First-principles data

formula, space group, system, theory, remark, result
delta-HfN, -, "(111) single crystal, transport along [10-1], fully diffuse surface scattering (p = 0)", r²SCAN + a Boltzmann size-effect model, not checked against measurements; its bulk resistivity comes from a calculation that missed its lab check, 295 K resistivity of a 5 nm-thick film 22.3 μΩ cm; 295 K resistivity of a 10 nm-thick film 18.6 μΩ cm; 295 K resistivity of a 20 nm-thick film 16.8 μΩ cm
CaZn2Al2, No. 139, "(100) single crystal, transport along [010], fully diffuse surface scattering (p = 0)", r²SCAN + a Boltzmann size-effect model, not checked against measurements; its bulk resistivity comes from a calculation that missed its lab check, 295 K resistivity of a 5 nm-thick film 18.6 μΩ cm; 295 K resistivity of a 10 nm-thick film 13.8 μΩ cm; 295 K resistivity of a 20 nm-thick film 10.9 μΩ cm
NaCl-type SnAs, -, "(111) single crystal, transport along [10-1], fully diffuse surface scattering (p = 0)", r²SCAN + a Boltzmann size-effect model, not checked against measurements; its bulk resistivity comes from a calculation that missed its lab check; the phonons aren't converged, 295 K resistivity of a 5 nm-thick film 22.7 μΩ cm; 295 K resistivity of a 10 nm-thick film 15.8 μΩ cm; 295 K resistivity of a 20 nm-thick film 12.4 μΩ cm
hexagonal close-packed Pb, -, "(10-10)-oriented single crystal, current in the (10-10) plane at 90° to [-12-10], completely diffuse boundary scattering at the surfaces", r²SCAN + a Boltzmann size-effect model, the phonons aren't converged; the lattice has imaginary phonons at 295 K in one or more functionals, 295 K resistivity of a 5 nm-thick film 30.1 μΩ cm; 295 K resistivity of a 10 nm-thick film 27.5 μΩ cm; 295 K resistivity of a 20 nm-thick film 26.2 μΩ cm
In, I4/mmm, "(100) top surface, current in that plane and perpendicular to [010], single crystal with fully diffuse surfaces", r²SCAN + a Boltzmann size-effect model, -, 295 K resistivity of a 5 nm-thick film 15.8 μΩ cm; 295 K resistivity of a 10 nm-thick film 13.1 μΩ cm; 295 K resistivity of a 20 nm-thick film 11.6 μΩ cm
MgAl2, I41/amd, "(110) top surface, current along [1-10], single crystal with fully diffuse surfaces", r²SCAN + a Boltzmann size-effect model, not checked against measurements; its bulk resistivity comes from a calculation that missed its lab check, 295 K resistivity of a 5 nm-thick film 13.1 μΩ cm; 295 K resistivity of a 10 nm-thick film 9.42 μΩ cm; 295 K resistivity of a 20 nm-thick film 7.36 μΩ cm
L12 MgAg3, Pm-3m, "averaged over orientations, single crystal with fully diffuse surfaces", r²SCAN + SOC + a Boltzmann size-effect model, not checked against measurements; its bulk resistivity comes from a calculation that missed its lab check, 295 K resistivity of a 5 nm-thick film 10.6 μΩ cm; 295 K resistivity of a 10 nm-thick film 7.09 μΩ cm; 295 K resistivity of a 20 nm-thick film 5.14 μΩ cm; 295 K resistivity of a 50 nm-thick film 3.87 μΩ cm
Zr2Si, No. 140, "orientation-averaged, single crystal, diffuse surface scattering (p = 0)", r²SCAN + a Boltzmann size-effect model, not checked against measurements; its bulk resistivity comes from a calculation that missed its lab check, 295 K resistivity of a 5 nm-thick film 48.2 μΩ cm; 295 K resistivity of a 10 nm-thick film 36.8 μΩ cm; 295 K resistivity of a 20 nm-thick film 30.6 μΩ cm; 295 K resistivity of a 50 nm-thick film 27.0 μΩ cm
TaB, Cmcm, "(001) top surface, current along [100], single crystal with fully diffuse surfaces", r²SCAN + a Boltzmann size-effect model, not checked against measurements; its bulk resistivity comes from a calculation that missed its lab check, 295 K resistivity of a 5 nm-thick film 34.6 μΩ cm; 295 K resistivity of a 10 nm-thick film 24.0 μΩ cm; 295 K resistivity of a 20 nm-thick film 17.9 μΩ cm
MnP-type PdSi, Pnma, "(101) top surface, current along [010], single crystal with fully diffuse surfaces", r²SCAN + a Boltzmann size-effect model, not checked against measurements; its bulk resistivity comes from a calculation that missed its lab check, 295 K resistivity of a 5 nm-thick film 31.6 μΩ cm; 295 K resistivity of a 10 nm-thick film 24.5 μΩ cm; 295 K resistivity of a 20 nm-thick film 20.6 μΩ cm
B2 MgAg, No. 221, "(111) single crystal, transport along [10-1], fully diffuse surface scattering (p = 0)", r²SCAN + a Boltzmann size-effect model, not checked against measurements; its bulk resistivity comes from a calculation that missed its lab check, 295 K resistivity of a 5 nm-thick film 14.2 μΩ cm; 295 K resistivity of a 10 nm-thick film 9.13 μΩ cm; 295 K resistivity of a 20 nm-thick film 6.37 μΩ cm
palladosilicide (Pd2Si), -, "(10-11)-oriented single crystal, current in the (10-11) plane at 90° to [-12-10], completely diffuse boundary scattering at the surfaces", r²SCAN + a Boltzmann size-effect model, not checked against measurements; its bulk resistivity comes from a calculation that missed its lab check; the phonons aren't converged, 295 K resistivity of a 5 nm-thick film 40.3 μΩ cm; 295 K resistivity of a 10 nm-thick film 31.7 μΩ cm; 295 K resistivity of a 20 nm-thick film 27.1 μΩ cm
CrB-type VB, -, "(111) single crystal, transport along [10-1], fully diffuse surface scattering (p = 0)", r²SCAN + a Boltzmann size-effect model, not checked against measurements; its bulk resistivity comes from a calculation that missed its lab check, 295 K resistivity of a 5 nm-thick film 23.9 μΩ cm; 295 K resistivity of a 10 nm-thick film 17.8 μΩ cm; 295 K resistivity of a 20 nm-thick film 14.4 μΩ cm
orthorhombic Ni2Si, -, "(100)-oriented single crystal, current in the (100) plane at 90° to [010], completely diffuse boundary scattering at the surfaces", r²SCAN + a Boltzmann size-effect model, not checked against measurements; its bulk resistivity comes from a calculation that missed its lab check, 295 K resistivity of a 5 nm-thick film 31.5 μΩ cm; 295 K resistivity of a 10 nm-thick film 25.9 μΩ cm; 295 K resistivity of a 20 nm-thick film 23.0 μΩ cm
LuNi4B, No. 191, "orientation-averaged, single crystal, diffuse surface scattering (p = 0)", r²SCAN + a Boltzmann size-effect model, not checked against measurements; its bulk resistivity comes from a calculation that missed its lab check, 295 K resistivity of a 5 nm-thick film 39.9 μΩ cm; 295 K resistivity of a 10 nm-thick film 30.5 μΩ cm; 295 K resistivity of a 20 nm-thick film 25.5 μΩ cm; 295 K resistivity of a 50 nm-thick film 22.6 μΩ cm
PdAl, P213, "averaged over orientations, single crystal with fully diffuse surfaces", r²SCAN + SOC + a Boltzmann size-effect model, not checked against measurements; its bulk resistivity comes from a calculation that missed its lab check; leaves out conduction by topological surface states, 295 K resistivity of a 5 nm-thick film 30.9 μΩ cm; 295 K resistivity of a 10 nm-thick film 22.6 μΩ cm; 295 K resistivity of a 20 nm-thick film 18.0 μΩ cm; 295 K resistivity of a 50 nm-thick film 15.1 μΩ cm
L12 Al3Sc, Pm-3m, "(110) top surface, current along [001], single crystal with fully diffuse surfaces", r²SCAN + a Boltzmann size-effect model, not checked against measurements; its bulk resistivity comes from a calculation that missed its lab check, 295 K resistivity of a 5 nm-thick film 21.4 μΩ cm; 295 K resistivity of a 10 nm-thick film 14.1 μΩ cm; 295 K resistivity of a 20 nm-thick film 10.1 μΩ cm
Ru2Si, No. 62, "(110) single crystal, transport along [1-10], fully diffuse surface scattering (p = 0)", r²SCAN + a Boltzmann size-effect model, not checked against measurements; its bulk resistivity comes from a calculation that missed its lab check, 295 K resistivity of a 5 nm-thick film 59.4 μΩ cm; 295 K resistivity of a 10 nm-thick film 52.7 μΩ cm; 295 K resistivity of a 20 nm-thick film 49.1 μΩ cm
CrB-type YSi, Cmcm, "(011) top surface, current along [100], single crystal with fully diffuse surfaces", r²SCAN + a Boltzmann size-effect model, not checked against measurements; its bulk resistivity comes from a calculation that missed its lab check, 295 K resistivity of a 5 nm-thick film 164 μΩ cm; 295 K resistivity of a 10 nm-thick film 118 μΩ cm; 295 K resistivity of a 20 nm-thick film 94.8 μΩ cm
LuRh3B2, No. 191, "orientation-averaged, single crystal, diffuse surface scattering (p = 0)", r²SCAN + SOC + a Boltzmann size-effect model, not checked against measurements; its bulk resistivity comes from a calculation that missed its lab check, 295 K resistivity of a 5 nm-thick film 97.4 μΩ cm; 295 K resistivity of a 10 nm-thick film 81.6 μΩ cm; 295 K resistivity of a 20 nm-thick film 73.6 μΩ cm; 295 K resistivity of a 50 nm-thick film 69.0 μΩ cm
Cu2Al3, P-3m1, "averaged over orientations, single crystal with fully diffuse surfaces", RPBE + a Boltzmann size-effect model, not checked against measurements; its bulk resistivity comes from a calculation that missed its lab check, 295 K resistivity of a 5 nm-thick film 20.6 μΩ cm; 295 K resistivity of a 10 nm-thick film 15.0 μΩ cm; 295 K resistivity of a 20 nm-thick film 11.8 μΩ cm; 295 K resistivity of a 50 nm-thick film 9.89 μΩ cm
YCo2B2, No. 139, "(110) single crystal, transport along [1-10], fully diffuse surface scattering (p = 0)", r²SCAN + a Boltzmann size-effect model, not checked against measurements; its bulk resistivity comes from a calculation that missed its lab check, 295 K resistivity of a 5 nm-thick film 37.0 μΩ cm; 295 K resistivity of a 10 nm-thick film 25.6 μΩ cm; 295 K resistivity of a 20 nm-thick film 19.6 μΩ cm
α-LiBi, -, "(111)-oriented single crystal, current in the (111) plane at 90° to [1-10], completely diffuse boundary scattering at the surfaces", r²SCAN + a Boltzmann size-effect model, not checked against measurements; its bulk resistivity comes from a calculation that missed its lab check, 295 K resistivity of a 5 nm-thick film 35.7 μΩ cm; 295 K resistivity of a 10 nm-thick film 27.5 μΩ cm; 295 K resistivity of a 20 nm-thick film 23.2 μΩ cm
AlB2-type ScB2, -, "(11-20)-oriented single crystal, current in the (11-20) plane at 90° to [0001], completely diffuse boundary scattering at the surfaces", r²SCAN + a Boltzmann size-effect model, not checked against measurements; its bulk resistivity comes from a calculation that missed its lab check, 295 K resistivity of a 5 nm-thick film 17.3 μΩ cm; 295 K resistivity of a 10 nm-thick film 13.0 μΩ cm; 295 K resistivity of a 20 nm-thick film 10.6 μΩ cm
B27-TiB, -, "(100) single crystal, transport along [010], fully diffuse surface scattering (p = 0)", r²SCAN + a Boltzmann size-effect model, not checked against measurements; its bulk resistivity comes from a calculation that missed its lab check, 295 K resistivity of a 5 nm-thick film 13.7 μΩ cm; 295 K resistivity of a 10 nm-thick film 11.5 μΩ cm; 295 K resistivity of a 20 nm-thick film 10.4 μΩ cm
Hf2PbC, P63/mmc, "(11-20) top surface, current along [1-100], single crystal with fully diffuse surfaces", r²SCAN + a Boltzmann size-effect model, not checked against measurements; its bulk resistivity comes from a calculation that missed its lab check, 295 K resistivity of a 5 nm-thick film 22.5 μΩ cm; 295 K resistivity of a 10 nm-thick film 17.6 μΩ cm; 295 K resistivity of a 20 nm-thick film 14.9 μΩ cm
ScNi2Si2, I4/mmm, "(100) top surface, current along [010], single crystal with fully diffuse surfaces", r²SCAN + a Boltzmann size-effect model, not checked against measurements; its bulk resistivity comes from a calculation that missed its lab check, 295 K resistivity of a 5 nm-thick film 33.5 μΩ cm; 295 K resistivity of a 10 nm-thick film 26.9 μΩ cm; 295 K resistivity of a 20 nm-thick film 23.6 μΩ cm
B20 CoSi, P213, "(111) top surface, current in that plane and perpendicular to [10-1], single crystal with fully diffuse surfaces", r²SCAN + a Boltzmann size-effect model, not checked against measurements; its bulk resistivity comes from a calculation that missed its lab check; leaves out conduction by topological surface states, 295 K resistivity of a 5 nm-thick film 213 μΩ cm; 295 K resistivity of a 10 nm-thick film 151 μΩ cm; 295 K resistivity of a 20 nm-thick film 114 μΩ cm
MgZn2-type ScOs2, -, "(10-11) single crystal, transport along [-12-10], fully diffuse surface scattering (p = 0)", r²SCAN + a Boltzmann size-effect model, not checked against measurements; its bulk resistivity comes from a calculation that missed its lab check; the mean free path is too short for Boltzmann transport to be reliable, 295 K resistivity of a 5 nm-thick film 122 μΩ cm; 295 K resistivity of a 10 nm-thick film 112 μΩ cm; 295 K resistivity of a 20 nm-thick film 108 μΩ cm
Rh, No. 225, "(111)-oriented single crystal, current in the (111) plane at 90° to [10-1], completely diffuse boundary scattering at the surfaces", r²SCAN + a Boltzmann size-effect model, -, 295 K resistivity of a 5 nm-thick film 6.87 μΩ cm; 295 K resistivity of a 10 nm-thick film 5.73 μΩ cm; 295 K resistivity of a 20 nm-thick film 5.11 μΩ cm
D03 Cu3Al, -, "orientation-averaged, single crystal, diffuse surface scattering (p = 0)", r²SCAN + a Boltzmann size-effect model, not checked against measurements; its bulk resistivity comes from a calculation that missed its lab check; the phonons aren't converged; the lattice has imaginary phonons at 295 K in one or more functionals, 295 K resistivity of a 5 nm-thick film 10.8 μΩ cm; 295 K resistivity of a 10 nm-thick film 7.70 μΩ cm; 295 K resistivity of a 20 nm-thick film 5.98 μΩ cm; 295 K resistivity of a 50 nm-thick film 4.91 μΩ cm
L10 PtCd, -, "orientation-averaged, single crystal, diffuse surface scattering (p = 0)", RPBE + a Boltzmann size-effect model, not checked against measurements; its bulk resistivity comes from a calculation that missed its lab check, 295 K resistivity of a 5 nm-thick film 15.2 μΩ cm; 295 K resistivity of a 10 nm-thick film 10.4 μΩ cm; 295 K resistivity of a 20 nm-thick film 7.70 μΩ cm; 295 K resistivity of a 50 nm-thick film 5.89 μΩ cm